Simulation summary

tetragonal Co₃Fe₈O₁₆Zn (P4̄m2, tetragonal), neutral vacancy on the O sublattice, O-rich growth conditions
functional: r²SCAN+U
formation energy: 4.5 eV

CaZnO2 (Pnma), neutral Zn vacancy, Zn-rich
functional: r²SCAN+rVV10
formation energy: 4.9 eV

monoclinic Mg₄Se₅Zn (P2₁, monoclinic), neutral vacancy on the Se sublattice, Se-rich growth conditions
functional: hybrid DFT (HSE06)
formation energy: 4.1 eV

orthorhombic AlO₃Tm (Pnma, orthorhombic), neutral vacancy on the O sublattice, O-rich growth conditions
functional: DFT (r2SCAN)
formation energy: 7.2 eV

orthorhombic BaIn₂Ir (Cmcm, orthorhombic), neutral vacancy on the In sublattice, In-rich growth conditions
functional: DFT (r2SCAN)
formation energy: 1.9 eV

AgC2O2 (P21/c), neutral O vacancy, O-rich
functional: r²SCAN+rVV10
formation energy: 3.0 eV

Mg3ZnTe4 (P-43m), neutral Te vacancy, Te-rich
functional: r²SCAN+rVV10
formation energy: 3.8 eV

orthorhombic InLaO₃, neutral vacancy on the O sublattice, O-rich growth conditions
functional: hybrid DFT (HSE06)
formation energy: 4.7 eV